First-principles data

[HSE06+D3] Ba5Pb3O8 [I4mm] (remark: doubtful: the cell and its end members may not have kept one structure): E_mix (ref. PbO and BaO, both P4/nmm) = -7.207 meV per atom